DFT results

HSE06 hybrid DFT run on monoclinic ZrO2, nearest-neighbor F_{i}–Nb_{Zr} pair, charge -2, spin 1, about C1 symmetry, nucleus: Zr with 7 O at 2.08 to 2.25 Å, 3.51 Å from the atom with the most spin (remark: hardly checked against measurements for such a metal; the isotropic part lacks core polarization) finished: axial hyperfine parameter b of ⁹¹Zr (defined by A∥ = a + 2b) = -0.29 MHz
r2SCAN on HSE06 geometries run on ordered Hf0.5Zr0.5O2 [#7], nearest-neighbor Ta_{Hf}–Sr_{Hf} pair, polar orthorhombic phase, Hf and Zr in alternate (001) planes, charge 0, spin 1/2, about C1 symmetry, nucleus: Zr with 7 O at 2.03 to 2.29 Å, 4.01 Å from the atom with the most spin (remark: this charge is never the stable one; the isotropic part lacks core polarization; in a test radical the isotropic part was over 25% off the all-electron value) finished: axial hyperfine parameter b of ⁹¹Zr (defined by A∥ = a + 2b) = -5.49 MHz